Calculated properties

| Crystal | Symmetry | System | Method | Remark | Surface energy [J/m²] |
|---|---|---|---|---|---|
| MnFe6 (100) surface | #12 | 4.4 Å thick layer | MEAM (force field) | - | 2.4 |
| EuZn3 (110) surface | #225 | 4.7 Å thick layer | PBEsol | - | 0.8 |
| LaMn2Si2 (101) surface | #139 | 11.3 Å thick layer | SevenNet-0 (machine-learned potential) | - | 1.3 |
| ordered Mg0.8Cd0.2O (010) surface | #71 | 8.8 Å thick layer | PBEsol | doubtful: it includes the strain energy of another functional's geometry | 0.9 |